{"compound": "vanadium dioxide", "space_group": "Pca2_1", "system": "transition: Curie", "method": "r2SCAN+U linear response", "magnon stiffness (linear response) [meV Å²]": 354}
{"compound": "iron(II) sulfide", "space_group": "Fmmm", "method": "r2SCAN meta-GGA", "bulk modulus B [GPa]": 45, "experiment": "FeS (troilite, P-62c): bulk modulus 82 GPa (single crystal, 298 K, DAC XRD compression)"}
{"compound": "LaSbTe3", "space_group": "P4/nmm", "method": "r2SCAN+rVV10", "formation energy [eV/atom]": -0.87}
{"compound": "Fe3O8Re(111) surface", "space_group": "C2", "method": "r2SCAN meta-GGA", "remark": "may be polar", "surface energy γ [J m-2]": 0.46}
{"compound": "B2Mo2W(101) surface", "space_group": "Cmmm", "method": "r2SCAN meta-GGA", "surface energy γ [J m-2]": 2.91}
{"compound": "B3Co3Ni4", "space_group": "P6_3mc", "method": "r2SCAN meta-GGA", "net magnetization [μB/atom]": 0.41}
{"compound": "La2HfO5", "space_group": "C2/c", "method": "derived from the RPA on the volume (on r2SCAN's orbitals)", "theoretical density from the RPA equilibrium volume [g/cm3]": 7.92}
{"compound": "čejkaite (sodium uranyl tricarbonate)", "space_group": "Cc", "method": "HSE06 hybrid DFT", "energy cost of CO2 loss [eV per molecule]": 1.20}
{"compound": "Cu2InLaO5", "space_group": "Pc", "method": "r2SCAN meta-GGA", "formation energy [eV/atom]": -1.81}
{"compound": "GaCl2F", "space_group": "P-1", "method": "r2SCAN+rVV10", "average volume per atom [A^3/atom]": 21.7}
{"compound": "InV3", "space_group": "Pm-3n", "method": "r2SCAN meta-GGA", "net magnetization [μB/atom]": 0.00}
{"compound": "Ag2CaS4W", "space_group": "P-1", "method": "r2SCAN meta-GGA", "density [g/cm3]": 5.65, "energy above the convex hull of competing phases [meV/atom]": 42, "cohesive energy (E_coh) [eV/atom]": 4.41}
{"compound": "TlPd2O3", "space_group": "R-3m", "method": "r2SCAN meta-GGA", "calculated direct band gap [eV]": 1.13}
{"compound": "MnWO4", "space_group": "P2/c", "method": "r2SCAN+U", "formation energy [eV/atom]": -2.25, "experiment": "formation enthalpy -1305 kJ/mol (monoclinic, 298 K)"}
{"compound": "Ni2O5W", "space_group": "P-1", "method": "r2SCAN+U", "calculated band gap Eg [eV]": 2.18}
{"compound": "Au2InLaO4", "space_group": "P-1", "method": "r2SCAN meta-GGA", "formation energy [eV/atom]": -1.64}